Calculated properties

compound & space group & functional & remark & excess enthalpy over a mechanical mixture of Fmm2 BN and Fmm2 BP [meV per atom] \\
\hline
B$_{4}$N$_{3}$P & Imm2, No. 44 & M06-SX & doubtful: it includes the strain energy of another functional's geometry & 325.3 \\